Simulation summary

r²SCAN+rVV10 gives Co2HoSi2 [I4/mmm] a mass per unit volume of 7.96 g/cc, an E_compound − E_competing phases of -95 meV/atom and a DOS at EF of 0.41 per eV per atom. r²SCAN gives Al5RuMn4 [P4/m] a mass per unit volume of 5.49 g/cc, an E_compound − E_competing phases of 48 meV/atom, a cohesive energy (E_coh) of 4.10 eV per atom and a DOS at EF of 0.42 per eV per atom. r²SCAN predicts that BaGe3 [P63/mmc] has a mass per unit volume of 5.66 g/cc, an E_compound − E_competing phases of 83 meV/atom, a cohesive energy (E_coh) of 3.81 eV per atom and a DOS at EF of 0.34 per eV per atom. r²SCAN+rVV10 gives Cu5LiI6 [P3m1] a mass per unit volume of 5.59 g/cc, an E_compound − E_competing phases of 33 meV/atom and a cohesive energy (E_coh) of 2.92 eV per atom. r²SCAN gives pyrite-type MgSe2 a mass per unit volume of 4.48 g/cc, an E_compound − E_competing phases of -11 meV/atom and a cohesive energy (E_coh) of 3.25 eV per atom. r²SCAN predicts that NbVC [P3m1] has a mass per unit volume of 6.90 g/cc, an E_compound − E_competing phases of 74 meV/atom, a cohesive energy (E_coh) of 6.75 eV per atom and a DOS at EF of 0.32 per eV per atom. r²SCAN gives Nd4OsIn [F-43m] a mass per unit volume of 8.46 g/cc, an E_compound − E_competing phases of 7 meV/atom and a DOS at EF of 0.65 per eV per atom. r²SCAN+rVV10 predicts that AlCdSbSe [Pmn21] has a mass per unit volume of 4.95 g/cc, an E_compound − E_competing phases of -12 meV/atom and a cohesive energy (E_coh) of 3.15 eV per atom. r²SCAN gives ZnTlAsO4 [P21] a mass per unit volume of 6.02 g/cc, an E_compound − E_competing phases of -31 meV/atom and a cohesive energy (E_coh) of 3.97 eV per atom. r²SCAN predicts that pyrochlore V2Y2O7 has a mass per unit volume of 5.21 g/cc, an E_compound − E_competing phases of 49 meV/atom, a cohesive energy (E_coh) of 6.65 eV per atom and a DOS at EF of 0.09 per eV per atom. r²SCAN gives TiS2 [P-3m1] a mass per unit volume of 3.07 g/cc, an E_compound − E_competing phases of -33 meV/atom and a cohesive energy (E_coh) of 5.03 eV per atom. In the lab, TiS2 (P-3m1) shows a density of 3.27 g/cm³ (C6) and a cohesive energy of 326.2 kcal/mol, or 4.715 eV per atom (CdI2 type). optB86b-vdW gives Bi2Sb2S3 [R-3m] a mass per unit volume of 6.56 g/cc, an E_compound − E_competing phases of 24 meV/atom and a DOS at EF of 0.03 per eV per atom. r²SCAN+U+rVV10 gives YMoO3 [Pnma] a mass per unit volume of 6.31 g/cc and an E_compound − E_competing phases of -34 meV/atom. r²SCAN predicts that Nb3GaC2 [P63/mmc] has a mass per unit volume of 7.72 g/cc, an E_compound − E_competing phases of -12 meV/atom, a cohesive energy (E_coh) of 6.86 eV per atom and a DOS at EF of 0.26 per eV per atom. r²SCAN gives Co2FeSc [R-3m] a mass per unit volume of 6.68 g/cc, an E_compound − E_competing phases of 41 meV/atom, a cohesive energy (E_coh) of 4.76 eV per atom and a DOS at EF of 0.66 per eV per atom. r²SCAN predicts that ilmenite-type VCuO3 [R-3] has a mass per unit volume of 5.47 g/cc, an E_compound − E_competing phases of -4 meV/atom and a cohesive energy (E_coh) of 5.33 eV per atom.